Compound  Space group  System  lab value  Method  Remark  Result
ruthenium platinum nickel germanide RuPtNi$_2$Ge$_2$  #99  -  -  PBEsol  -  K$_0$ 219 GPa
strontium arsenide Sr$_4$As  #221  -  -  PBEsol  doubtful  EPC constant λ 0.280; conduction-electron mean free path at 300 K 3.348 nm
hafnium diantimonide  #129  +6.75% [110]/[001] shear strain  -  r2SCAN  without LO-TO splitting  ω$_{max}$(Γ) 200 cm⁻¹
Cd7 S2 Te5  #160  -  -  r2SCAN+rVV10  -  ΔE$_f$ -0.57 eV atom⁻¹
CsZnAlF6  P312  -  -  r2SCAN  -  lattice parameter along the a axis 5.190 Å; lattice parameter c 6.506 Å; theoretical density 3.712 g cm⁻³; ⟨d$_{NN}$⟩ 1.971 Å
Hg2 Mg2 S3 Te1  #65  -  -  PBEsol+D3(BJ)  -  ΔE$_f$ -0.71 eV atom⁻¹
B1 N3 Ti4  #221  -  -  HSE06  doubtful: it includes the strain energy of another functional's geometry  ΔE$_f$ -1.60 eV atom⁻¹
lanthanum zinc titanate  #148  -  La(Zn0.5Ti0.5)O3 (alloy, P21/c): static permittivity = 34 (ceramic, microwave frequency)  PBEsol  -  total (electronic + ionic) dielectric constant 117.0
wolframite InTaO4  P2/c  -  -  HSE06  -  calculated direct gap E$_g$,dir 5.489 eV
Ge1 Hf2 N4  #122  -  -  r2SCAN  -  conduction-band effective mass 0.55 m0
zirconium arsenide Zr$_2$As  #139  uniaxially strained by +2% along [001]  -  PET-OMAD-S (machine-learned potential)  without LO-TO splitting  ω$_{max}$(Γ) 282 cm⁻¹
Li2 N1 O4 Tl1  #121  -  -  PBEsol  -  volume per atom 11.3 A^3/atom
coesite (silica)  #15  under biaxial strain of +2.4% in the (100) plane  unstrained SiO2 (phase not stated): band gap = 9.0 eV (indirect)  r2SCAN  -  calculated band gap 6.29 eV
ZrSn2Se6  R-3  -  -  SCAN+rVV10  -  ΔE$_f$ -0.67 eV atom⁻¹
intermetallic Pt$_3$Cu$_2$  #166  at 8 GPa  -  EAM (force field)  without LO-TO splitting  ω$_{max}$(Γ) 254 cm⁻¹
Br3 Hg1 I1 Ti2  #8  -  -  r2SCAN  -  max. Γ phonon freq. (computed cell) 312.2 cm⁻¹; E$_{mix}$ (ref. Ti$_2$HgBr$_4$ and Ti$_2$HgI$_4$, both C2/m) 5.487 meV/atom